Simulation summary

TiCl4 adsorbed at the bare (100) facet of TiN (undissociated, 0.86 molecules/nm²) was studied in rev-vdW-DF2, where its shortest bond from adsorbate Ti to surface N equals 1.95 Å.